fcc Cu | PBEsol | mean density of states in a window of roughly ±0.4 eV centred on EF 0.297 states/eV per atom
hexagonal Mg₂Al₃B₁₀ (No. 191) | HISS | mean density of states in a window of roughly ±0.4 eV centred on EF 0.071 states/eV per atom | shear modulus (VRH average) 134.8 GPa | aggregate Young's modulus Y (VRH) 327.5 GPa | second-order elastic constant C11 619.0 GPa | second-order elastic constant C12 90.35 GPa | second-order elastic constant C13 -25.40 GPa
Sr2Pt3PdAl4 (P-4m2), neutral Al vacancy (site 1 of 3), 30-atom cell | r2SCAN+D3(BJ) | mean density of states in a window of roughly ±0.4 eV centred on EF 0.437 states/eV per atom
orthorhombic Mo₂IrRh₅ (No. 38), Rh_Ir⁰, 32-atom cell | r2SCAN+SOC | mean density of states in a window of roughly ±0.4 eV centred on EF 0.767 states/eV per atom
triclinic MgCu₃Zn₉ (No. 2) | GAM | mean density of states in a window of roughly ±0.4 eV centred on EF 0.273 states/eV per atom
ScIrAu2 (P4/mmm), La substituting for Sc, 1 in 8 | r2SCAN+SOC | mean density of states in a window of roughly ±0.4 eV centred on EF 0.187 states/eV per atom
orthorhombic Y₂FePt₃Si₄ (No. 21), Lu_Y, 1 in 6 | HSE06 | mean density of states in a window of roughly ±0.4 eV centred on EF 0.286 states/eV per atom
1T-SiTe₂ (No. 164), Cd_Si, 1 in 9 | rev-vdW-DF2 (remark: doubtful) | mean density of states in a window of roughly ±0.4 eV centred on EF 0.443 states/eV per atom
tetragonal Zr₄PtAg (No. 123) | vdW-DF3-opt1 | mean density of states in a window of roughly ±0.4 eV centred on EF 0.667 states/eV per atom
monoclinic Ba₃Zn₄Ga₂ (No. 12), Ge_Ga, 16.7% Ge | HSE06 | mean density of states in a window of roughly ±0.4 eV centred on EF 0.576 states/eV per atom
Pd3AuP8 (R-3), S substituting for P (next to 1 P and 3 Pd), 3.12% S | r²SCAN | mean density of states in a window of roughly ±0.4 eV centred on EF 0.362 states/eV per atom
Nb2C (P-3m1) | HSE06 | mean density of states in a window of roughly ±0.4 eV centred on EF 0.286 states/eV per atom
hexagonal Ni₆CoPt (No. 187) | r2SCAN+rVV10 | mean density of states in a window of roughly ±0.4 eV centred on EF 1.302 states/eV per atom | spin polarization near EF -76.34 % | largest on-site spin moment 2.065 Bohr magnetons
hcp Co (P63/mmc), Li substituting for Co, 1 in 36 | r²SCAN | mean density of states in a window of roughly ±0.4 eV centred on EF 0.848 states/eV per atom | spin polarization near EF -68.05 % | net magnetic moment of the simulation cell (spin only) 59.44 Bohr magnetons | largest on-site spin moment 1.828 Bohr magnetons
triclinic Zr₅ScNbRh₅ (No. 1), far pair | HSEsol | mean density of states in a window of roughly ±0.4 eV centred on EF 0.492 states/eV per atom
cubic V₇Rh (No. 229), Ru_Rh, 1 in 4 | r2SCAN+rVV10 | mean density of states in a window of roughly ±0.4 eV centred on EF 1.203 states/eV per atom
epsilon-Ti2N (P42/mnm), Ce substituting for Ti, 6.25% Ce | PBEsol | mean density of states in a window of roughly ±0.4 eV centred on EF 0.709 states/eV per atom
monoclinic Nb₆O (No. 12), v_O⁰, 28-atom cell | r²SCAN | mean density of states in a window of roughly ±0.4 eV centred on EF 0.850 states/eV per atom
cubic W₃Ag (No. 221) | HSE12s | mean density of states in a window of roughly ±0.4 eV centred on EF 0.444 states/eV per atom
Ta3NbV2C3 (Cm), neutral Ta vacancy (site 3 of 3), 27-atom cell | HSE06 | mean density of states in a window of roughly ±0.4 eV centred on EF 0.344 states/eV per atom
tetragonal RuRh₂Al₃ (No. 123), Bᵢ⁰, 24-atom cell | r²SCAN | mean density of states in a window of roughly ±0.4 eV centred on EF 0.235 states/eV per atom
Y6C2PS3 (C2/m), Si substituting for C, 1 in 6 | PBEsol | mean density of states in a window of roughly ±0.4 eV centred on EF 0.174 states/eV per atom
monoclinic WAl₄ (No. 8), Sb_W (11-fold site), 1 in 6 | HSE06 | mean density of states in a window of roughly ±0.4 eV centred on EF 0.214 states/eV per atom
rhombohedral Y₃Fe₈Ni (No. 166), Ni_Fe⁰ (7-fold site), 36-atom cell | HSE06 | mean density of states in a window of roughly ±0.4 eV centred on EF 0.430 states/eV per atom | spin polarization near EF -32.09 % | net magnetic moment of the simulation cell (spin only) 55.68 Bohr magnetons | largest on-site spin moment 2.954 Bohr magnetons
tetragonal Nb₃B₂ (No. 127), Ga_Nb (12-fold site), 1 in 18 | PBEsol | mean density of states in a window of roughly ±0.4 eV centred on EF 0.339 states/eV per atom
tetragonal La₄GeAs₂ (No. 122), Cu_Ge, 1 in 4 | HSE12 | mean density of states in a window of roughly ±0.4 eV centred on EF 0.656 states/eV per atom
tetragonal ordered SrTa₀.₅Nb₀.₅O₃ (No. 123) | r2SCAN+rVV10 | mean density of states in a window of roughly ±0.4 eV centred on EF 0.225 states/eV per atom
Pt5SSe5Te4 (P3m1), Br substituting for Se (site 2 of 5), 1 in 15 | HISS | mean density of states in a window of roughly ±0.4 eV centred on EF 0.237 states/eV per atom
tetragonal V₄SbSe₈ (No. 119) | TASK | mean density of states in a window of roughly ±0.4 eV centred on EF 0.420 states/eV per atom | spin polarization near EF 68.40 % | largest on-site spin moment 2.182 Bohr magnetons
PuSi2 (P6/mmm), neutral Pu vacancy, 36-atom cell | HSE06 (remark: not the ground state) | mean density of states in a window of roughly ±0.4 eV centred on EF 0.400 states/eV per atom | spin polarization near EF -4.16 % | net magnetic moment of the simulation cell (spin only) 59.33 Bohr magnetons | largest on-site spin moment 5.059 Bohr magnetons
trigonal TaPt₂S₃Se₃ (No. 156), v_S⁰ (site 2 of 3), 36-atom cell | r2SCAN+D3(BJ) | mean density of states in a window of roughly ±0.4 eV centred on EF 0.323 states/eV per atom
cubic RuIr₃ (No. 221), Bᵢ⁰, 32-atom cell | r²SCAN | mean density of states in a window of roughly ±0.4 eV centred on EF 0.853 states/eV per atom